Simulation summary

Calculations on tetragonal Ag2Ca3Ge (P4/mmm, tetragonal) with HSE06 yield a theoretical Eg of 0.00 eV.

With HSE06, we obtain for orthorhombic CrCaOSe (Pmn21, orthorhombic) (lattice fixed to that of CaCrOS) (remark: doubtful) a theoretical Eg of 1.16 eV.

Calculations on In2BiSbS6 (Pmn21) (+1.5% biaxial strain in the (100) plane, other dimensions held) with PBEsol yield a theoretical Eg of 1.42 eV.

With AM05, we obtain for rhombohedral TaBi2NaO6 (R3, rhombohedral) ((10-10) biaxial strain, ε = +3%) a theoretical Eg of 2.92 eV.

Calculations on rhombohedral AlGa3In3P7 (R3m, rhombohedral) with HSE12 yield a theoretical Eg of 2.08 eV.

Calculations on monoclinic Ag4Li4SeS3 (Cm, monoclinic) with HSE06 yield a theoretical Eg of 1.83 eV.

With HSE06, we obtain for tetragonal SnZnCdSe4 (I-4, tetragonal) ((001) biaxial strain, ε = +1%) a theoretical Eg of 1.78 eV.

With optB88-vdW, we obtain for 2H-tungsten diselenide a theoretical Eg of 1.01 eV. When it is measured, the band gap is 1.2 eV (indirect).

With HISS, we obtain for monoclinic In3Sc6CdMg2 (C2/m, monoclinic) ((100) biaxial strain, ε = +1.2%) a theoretical Eg of 0.00 eV.

With r2SCAN, we obtain for Zr2Si2TeSe (P4mm) (+1% biaxial strain in the (110) plane) a theoretical Eg of 0.00 eV.

Calculations on monoclinic In2CaSb (C2/m, monoclinic) with HSE06 yield a theoretical Eg of 0.00 eV.

With MS2, we obtain for tetragonal iron disilicide (FeSi2) (P4/mmm, tetragonal) ((001) biaxial strain, ε = -2.4%) a theoretical Eg of 0.00 eV. Experiment gives unstrained FeSi2 (Cmce) a band gap of 0.87 eV (direct, optical absorption).

With DSH, we obtain for tetragonal Ga3BP4 (P-4m2, tetragonal) ((001) biaxial strain, ε = +1.5%) a theoretical Eg of 1.49 eV.

With DD-RSH-CAM, we obtain for monoclinic PbSnF2Br2 (Pm, monoclinic) a theoretical Eg of 3.72 eV.

Calculations on CsKH2Br4 (I422) with r2SCANh yield a theoretical Eg of 5.71 eV.

Calculations on tetragonal strontium aluminum niobate (Sr2AlNbO6) (P4/mmm, tetragonal) with M05-2X (remark: doubtful: the cell's symmetry or starting geometry may have kept it from a lower structure) yield a theoretical Eg of 5.18 eV.

With HSE06, we obtain for rhombohedral Cd3MgS2Se2 (R3m, rhombohedral) a theoretical Eg of 1.83 eV.

Calculations on ScCu4Cd (F-43m) (-1.2% biaxial strain in the (110) plane) with r2SCAN+SOC yield a theoretical Eg of 0.00 eV.

Calculations on monoclinic Zr2Cu4Se3S3 (Cm, monoclinic) ((001) biaxial strain, ε = -1.5%) with r2SCAN+SOC yield a theoretical Eg of 0.54 eV.

Calculations on cubic PtFe7 (Im-3m, cubic) with WC yield a theoretical Eg of 0.00 eV.

Calculations on tetragonal Rb2ClBr (P4/mmm, tetragonal) with HSE06 yield a theoretical Eg of 5.69 eV.

With r2SCAN-L, we obtain for Ga2Te3 (R-3m) a theoretical Eg of 0.00 eV. In the lab, Ga2Te3 (F-43m) shows a band gap of 1.3 eV.

Calculations on tetragonal AlGa2InP4 (I-4, tetragonal) with HSE06 yield a theoretical Eg of 2.33 eV.

Calculations on monoclinic As2SSe2 (C2/m, monoclinic) with B3PW91 yield a theoretical Eg of 1.47 eV. Experimentally, As2SSe2 (amorphous) has an optical gap of 1.94 eV.

Calculations on Cd2Hg2Se3Te (R3m) with revTPSS yield a theoretical Eg of 0.00 eV.

Calculations on orthorhombic BiRu2Mn (Immm, orthorhombic) with r2SCAN yield a theoretical Eg of 0.00 eV.

With WC, we obtain for zinc-blende magnesium selenide ((110) biaxial strain, ε = +1%) a theoretical Eg of 2.38 eV. Experiment gives unstrained MgSe (zinc blende, F-43m) a band gap of 4.05 eV (300 K).

Calculations on hexagonal Al4La3Ge2 (P-62m, hexagonal) with HSE06 yield a theoretical Eg of 0.00 eV.

Calculations on rhombohedral NbW4Ta2 (R-3m, rhombohedral) with r2SCAN+SOC yield a theoretical Eg of 0.00 eV.

Calculations on rhombohedral NaAsTe2 (R-3m, rhombohedral) with r2SCANh yield a theoretical Eg of 1.39 eV.

With HSE06, we obtain for RbLi2SbBr6 (R-3) (-1.6% biaxial strain in the (0001) plane) a theoretical Eg of 3.73 eV.

With HSE12s+SOC, we obtain for LaPd4Pt (Cmmm) a theoretical Eg of 0.00 eV.